Calculations on gaseous Hf(NMe2)3⁺ (singlet, cation of: tris(dimethylamido)hafnium) with ωB97X-D3(BJ) yield a Hirshfeld charge on the Hf atom of 0.94 e and a Hirshfeld charge on each dimethylamido ligand of 0.02 e.
With ωB97X-D3(BJ), we obtain for gaseous Hf(MeCp) (name: (methylcyclopentadienyl)hafnium) a Hirshfeld charge on the Hf atom of 0.08 e, a Hirshfeld charge on the methylcyclopentadienyl ligand of -0.08 e, a Hirshfeld spin population on the Hf atom of 0.82 and a Hirshfeld spin population on the methylcyclopentadienyl ligand of 0.18.
With ωB97X-D3(BJ), we obtain for gaseous Hf(OtBu)4⁻ (doublet, anion of: tetrakis(tert-butoxo)hafnium) (remark: the ion is at best metastable) a Hirshfeld charge on the Hf atom of 0.56 e, a Hirshfeld charge on each tert-butoxo ligand of -0.39 e, a Hirshfeld spin population on the Hf atom of 0.84 and a Hirshfeld spin population on each tert-butoxo ligand of 0.04.
Calculations on gaseous Hf(OMe)4(NCMe)⁻ (doublet, anion of: (acetonitrile)tetramethoxohafnium) with ωB97X-D3(BJ) yield a Hirshfeld charge on the Hf atom of 0.79 e, a least positive Hirshfeld charge on one methoxo ligand of -0.34 e, a most positive Hirshfeld charge on one methoxo ligand of -0.33 e, a Hirshfeld charge on the acetonitrile ligand of -0.43 e, a Hirshfeld spin population on the Hf atom of 0.07 and a Hirshfeld spin population on each methoxo ligand of 0.01.
Calculations on gaseous Hf(NMe2)2(OH)⁻ (singlet, anion of: bis(dimethylamido)(hydroxo)hafnium) with ωB97X-D3(BJ) yield a Hirshfeld charge on the Hf atom of 0.11 e, a Hirshfeld charge on each dimethylamido ligand of -0.37 e and a Hirshfeld charge on the hydroxo ligand of -0.38 e.
Calculations on gaseous HfF3(NMe2)⁻ (doublet, anion of: (dimethylamido)trifluorohafnium) with ωB97X-D3(BJ) yield a Hirshfeld charge on the Hf atom of 0.43 e, a Hirshfeld charge on each F atom of -0.35 e, a Hirshfeld charge on the dimethylamido ligand of -0.38 e, a Hirshfeld spin population on the Hf atom of 0.91, a Hirshfeld spin population on each F atom of 0.02 and a Hirshfeld spin population on the dimethylamido ligand of 0.04.
With ωB97X-D3(BJ), we obtain for gaseous HfOCl (name: chlorooxohafnium) a Hirshfeld charge on the Hf atom of 0.71 e, a Hirshfeld charge on the O atom of -0.48 e, a Hirshfeld charge on the Cl atom of -0.23 e, a Hirshfeld spin population on the Hf atom of 0.97, a Hirshfeld spin population on the O atom of 0.00 and a Hirshfeld spin population on the Cl atom of 0.03.
With ωB97X-D3(BJ), we obtain for gaseous Hf(NEt2)⁺ (singlet, cation of: (diethylamido)hafnium) a Hirshfeld charge on the Hf atom of 0.80 e and a Hirshfeld charge on the diethylamido ligand of 0.20 e.